Computed values

We ran LAK on r2SCAN geometries on an O atom (bonded to 2 In and 2 Ga; to 2 In and 1 Ga without the defect; 3.46 Å from the defect) at interstitial H (charge -1; as a hydroxyl; nearest metals Ga at 2.5 Å, In at 2.7 Å, Ga at 2.7 Å, In at 2.9 Å and Ga at 3.1 Å) in a-In–Ga–Zn–O with cation ratio In:Ga:Zn = 3:1:1 (remark: such values missed their lab check; a learned potential made the glass; it may ionize in a larger cell; metals trap two of the electrons, and in HSE06 such forms are almost never as stable as charge +1; includes a lasting rearrangement of the glass) and found that its ¹⁷O quadrupole coupling C_Q (eQV_zz/h) is 3.56 MHz.